Computed values

| Compound | Symmetry | Method | Colour CIELAB (L*) | Colour CIELAB (a*) | Colour CIELAB (b*) | Colour CIELAB (C*) |
|---|---|---|---|---|---|---|
| orthorhombic Sr₂Ga₂Sn₃ | #63 | r²SCAN | 79 | 0.00 | 2 | 2 |
| orthorhombic Ag₂Ta₃TeS₆ | #38 | r²SCAN | 64 | 4 | -5 | 6 |
| tetragonal La₂Ag₃ | #139 | r²SCAN | 79 | 2 | 5 | 6 |
| cubic Rb₃Cd₄F₁₂ | #229 | r²SCAN | 6 | -2 | -14 | 14 |
| orthorhombic YNi₂Ga₃ | #63 | r²SCAN | 75 | 2 | 0.00 | 2 |
| tetragonal BaPd₄Si₄ | #87 | r²SCAN | 76 | -1 | -3 | 3 |
| tetragonal Fe₂NiAu | #123 | r²SCAN | 82 | 1 | 2 | 3 |
| La2Cu3In | Fmmm | r²SCAN | 79 | 4 | 12 | 12 |
| cubic Nb₆PtSn | #200 | r²SCAN | 84 | 0.00 | 3 | 3 |
| orthorhombic NbWIrPt | #47 | r²SCAN | 81 | 0.00 | 0.00 | 0.00 |
| orthorhombic Y₂Pt₈As | #38 | r²SCAN | 81 | 1 | 3 | 3 |
| PdCu2Au | Fm-3m | r²SCAN | 83 | 0.00 | 7 | 7 |